Simulation summary

Compound & Symmetry & Theory & Magnetic moment [Bohr magnetons per atom] \\
\hline
Ga₂Si₂O₇ & #12 & r2SCAN & 0.00 \\